{"compound": "MoH(CO)3(g) dissociating to MoH(CO)2(g) and CO(g)", "method": "B2GP-PLYP-D3(BJ)//ωB97X-D3(BJ)", "remark": "not checked against measurements", "bond dissociation energy at 0 K [eV]": 1.55}
{"compound": "a-InGaZnO (In:Ga:Zn = 5:1:3) with one O atom replaced by F", "system": "oxygen position formerly bound to one gallium (1.88 Å) and three indium atoms (2.16, 2.18, 2.23 Å)", "method": "DD-PBE0", "remark": "a learned potential made the glass; not checked against measurements; one site in one model; includes a lasting rearrangement of the glass", "transition level below conduction band (+1/-1) [eV]": -0.63}
{"compound": "the reaction HCOOH* + Cl* → HCOO* + HCl* on Mo(321)", "method": "RPBE//rev-vdW-DF2", "remark": "not checked against measurements", "reaction energy (each species adsorbed separately) [eV]": 1.31}
{"compound": "H at an O vacancy site in amorphous Ga Zn oxide with Ga and Zn in the atomic ratio 1:1", "system": "site mean", "method": "DD-PBE0", "remark": "a learned potential made the glass; not checked against measurements; some of its traps are shallow in r2SCAN, and may ionise in a larger cell", "transition level below conduction band (+1/-1) [eV]": 0.35, "transition level below conduction band (+1/-1, after any downhill hop at each charge) [eV]": 0.31}
{"compound": "Al(N(CH3)2)2Cl(ad) → Al(N(CH3)2)2(ad) + Cl(ad) on Al3Ta(110) (Al-terminated)", "method": "harmonic transition-state theory on rev-vdW-DF2", "remark": "this method missed its lab check on barriers", "log10 of the forward rate constant in s⁻¹ (200 °C)": 6.9, "log10 of the forward rate constant in s⁻¹ (300 °C)": 8.0, "log10 of the forward rate constant in s⁻¹ (400 °C)": 8.8, "log10 of the backward rate constant in s⁻¹ (300 °C, per site at unit coverages)": 12.4, "log10 of the reaction probability per collision from the gas (300 °C)": 0.0}
{"compound": "a-InGaZnO4 at a low density of 4.75 g/cm³", "system": "Zn atom (bonded to 4 O; 3.05 Å from the defect) at interstitial H (charge -1; as a hydroxyl; nearest metals Zn at 2.5 Å, In at 2.6 Å, Zn at 2.6 Å, In at 3.0 Å and Zn at 3.0 Å)", "method": "LAK on r²SCAN geometries", "remark": "such values missed their lab check; a learned potential made the glass; it may ionize in a larger cell; metals trap two of the electrons, and in HSE06 such forms are almost never as stable as charge +1", "quadrupole coupling C_Q of ⁶⁷Zn [MHz]": -22.4}
{"compound": "K + Zn system (two neutral atoms in free space)", "system": "pair potential normalized to the Coulomb repulsion of the bare nuclei, lowest electronic state obtained", "method": "scalar-relativistic r²SCAN", "remark": "not checked against measurements", "screening function (1.1 Å apart)": 0.00764, "screening function (1.2 Å apart)": 0.00562, "screening function (1.3 Å apart)": 0.00416, "screening function (1.4 Å apart)": 0.00312, "screening function (1.5 Å apart)": 0.00238, "screening function (1.6 Å apart)": 0.00186}
{"compound": "Si-terminated fluorite CoSi2(111) / C11b MoSi2(110) junction", "system": "listed bottom to top, 4:3 surface-cell match, strain ≤ 2.2%, close-packed rows parallel", "method": "LAK + Landauer transport", "remark": "the same calculation in r2SCAN missed its lab check on sharp joins of pure metals; an idealized interface; sensitive to the cell, as the crystal has few channels; a lower structure may exist", "specific resistance [fΩ m²]": 10.4, "mean electron reflection probability (incident from the lower CoSi2) [%]": 92.1, "mean electron reflection probability (incident from the upper MoSi2) [%]": 39.5, "Landauer conductance per area [×10¹⁵ S/m²]": 0.06324}